| Crystal | Symmetry | Case | Theory | Remark | Result |
|---|---|---|---|---|---|
| non-crystalline Ga-Zn oxide of metal composition Ga:Zn = 2:1 | - | Zn atom (bonded to 4 O; 3.30 Å from the defect) at an O vacancy with one H 3.4 Å away (charge +1; as H on metal; the missing O was bonded to 2 Ga and 1 Zn; the metals nearest to the vacant site are Ga at 1.7 Å, Ga at 2.0 Å, Zn at 2.1 Å, Ga at 3.3 Å and Zn at 3.4 Å) | r²SCAN | such values missed their lab check; a learned potential made the glass | ⁶⁷Zn quadrupole coupling C_Q (eQV_zz/h) 15.5 MHz; asymmetry parameter η of the electric field gradient tensor 0.29 |
| non-crystalline In-Ga oxide of metal composition In:Ga = 1:1 | - | In atom (bonded to 6 O; 3.40 Å from the defect) at an O vacancy holding two H (charge +2; as one H on metal and a hydroxyl; the missing O was bonded to 3 Ga; nearest metals Ga at 1.9 Å, Ga at 2.0 Å, Ga at 2.4 Å, In at 3.3 Å and Ga at 3.3 Å) | LAK on r2SCAN geometries | such values missed their lab check, which had only other elements; a learned potential made the glass | C_Q(¹¹⁵In) 191 MHz |
| 4H-SiC | P6₃mc | Cl incorporated on the C sublattice adjacent to P incorporated on the Si sublattice, 4H polytype, charge +1, Cs symmetry, local vibrational mode: the 3rd highest of 3, mostly of atoms other than the defect's P, in a phonon gap | r²SCAN | its lab check passed, but had no case like this | harmonic wavenumber 672 1/cm; harmonic wavenumber for ¹²C → ¹³C isotopic substitution at a site 1.81 Å from the P atom of the defect 656 1/cm |
| hydrolysis of the Si-Si bond in Si(SiH₃)F₂-SiH₃ (a cluster model of silicon) in aqueous solution | - | extra explicit H2O: 6, medium: pure water, mechanism: associative | LC-ωPBE-D3(BJ)/SMD//B3LYP-D4 | this method missed its lab check; the change with temperature is unreliable | per-bond log10 TST rate (rate in s⁻¹) in water alone at T = 80 °C 0.1; per-bond log10 TST rate (rate in s⁻¹) in water alone at T = 160 °C 0.7 |
| amorphous mixed oxide of indium, gallium and zinc in the atomic proportions 1:2:1 | - | Zn atom (bonded to 4 O; 3.95 Å from the defect) at interstitial H (charge -1; as H on metal; nearest metals In at 1.7 Å, Ga at 1.8 Å, Ga at 2.5 Å, Zn at 3.1 Å and Ga at 3.4 Å) | r²SCAN | not checked against measurements; a learned potential made the glass; usually not the lowest form at this charge; includes a lasting rearrangement of the glass; without the cell's charged background, about 0.2 eV higher per unit of positive charge; with the core hole its sign may differ | Zn 1s binding energy shift in the initial-state approximation, relative to the Zn mean in the pristine film -0.30 eV; initial-state Zn 1s core-level binding energy shift relative to the same atom in the defect-free structure -0.39 eV |
| the aqueous cleavage of the Si-H bond of SiH3-H by water (helped by NH3) | - | 3 further explicit waters, etchant at 1 mol/L, associative path | PBE0-D3(BJ)/SMD//B3LYP-D4 | this method missed its lab check | Gibbs free energy of the reactant complex relative to the separated reactants at 25 °C 24.8 kJ mol⁻¹; ΔG_TS1 referenced to the separate reactants (Si–O bond making and H transfer, T = 25 °C) 67.9 kJ mol⁻¹; Gibbs free energy of the first intermediate (adduct) relative to the separated reactants at 25 °C 63.3 kJ mol⁻¹; Gibbs free energy of the second intermediate (bond cleaved, new group on the central atom) relative to the separated reactants at 25 °C 71.0 kJ mol⁻¹; product-complex free energy at 25 °C, referenced to the free reactants -33.5 kJ mol⁻¹ |
| pristine β-Si₃N₄(0001) | - | C atom (bonded to 3 H and N; one of 8 alike) of intact adsorbed Zr(NMe2)4, adsorption density 0.67 nm⁻² | HSE06 ΔSCF on r2SCAN+rVV10 geometries | its lab check passed, but had no case like this; the surface is metastable, as it has a lower form; partly dissociated, with a bond stretched by over 18% | binding energy Eb of the carbon 1s level with respect to the vacuum level of the surface without adsorbates (calibrated to one measured line) 291.28 eV |
| amorphous In2O3 | - | O atom (bonded to 4 In at 2.11 to 2.18 Å), defect-free, quenched sample 5 | r²SCAN | such values missed their lab check; a learned potential made the glass | nuclear quadrupole coupling constant C_Q of ¹⁷O -1.13 MHz; asymmetry parameter η of the electric field gradient tensor 0.69 |
| vapor-phase ligand metathesis of WH₂(O)F₂ with AlH₃ giving WH₃(O)F and AlH₂F | - | - | ωB97X-D3(BJ) | - | new W–H bond length in the first product 1.69 angstrom; BO_Mayer(W–H) of the new bond in product 1 0.96; W Hirshfeld charge (first product) 0.67 e; length of the newly formed Al–F bond in the second product 1.66 angstrom; Mayer bond index for the Al-F bond formed in the second product 1.08; Hirshfeld charge of the aluminum atom in the second product 0.61 e |
| dissociation of adsorbed CH₃CH₂I into adsorbed CH₃CHI and H on O-precovered Ru(0001) (9.8 O atoms per nm²) | - | 1.02 nm² of surface per periodic cell | harmonic transition-state theory on RPBE//rev-vdW-DF2 | the layer rearranges into a higher form than its reference, and a lower one may exist; any barrier to entering the layer is left out | log10 of the unblocked reaction probability per gas-surface encounter at 300 °C (no blocking by the layer) -18.4 |
| a-ZrO₂ on a-Al₂O₃ | - | O atom (bonded to 3 Al at 1.81 to 1.83 Å; 2.4 Å from the defect's centre; 3.9 Å into the amorphous Al2O3 from the other interface) at an O vacancy (charge 0; 5.2 Å into the amorphous Al2O3 from the interface) in a stack | PBEsol ΔSCF on HSE06 geometries | atoms' shifts narrowly missed their lab check; one small model of the interface; includes this model's interface dipole | O 1s binding energy shift relative to the average inside the defect-free amorphous ZrO₂ 0.95 eV; initial-state contribution to the O 1s core-level shift relative to the mean line position inside defect-free amorphous ZrO₂ -0.12 eV; final-state term in ΔEB(O 1s), taking the interior mean of the defect-free amorphous ZrO₂ as zero 1.07 eV |
| HCOO on the (321) surface of molybdenum precovered with 6.3 bromine atoms per nm² | - | 1.11 nm² of surface per periodic cell | rev-vdW-DF2 | this method missed its lab check on clean surfaces | ΔEf (vs. H₂O(g), CH₄(g), H₂(g)) 0.67 eV; shift in adsorption energy vs. the clean surface (positive if weaker) 1.10 eV |